Task: estimate the rev-vdW-DF2 result for the reaction TiI4* + Al* → TiI3* + AlI* on Al-terminated γ-TiAl(110) precovered with 17.5 Al per nm² (slab cell with a surface area of 1.37 nm²).
Answer: stretched Ti-I bond length in the TS geometry (bond breaking) 3.58 Å, transition-state I–Al distance for the bond being formed 3.83 Å, modulus of the imaginary harmonic frequency of the transition structure on a rigid slab 28 cm-1, transition-state net Bader charge of the adsorbate -1.56 e and zero-point energy contribution to the forward activation barrier -0.01 eV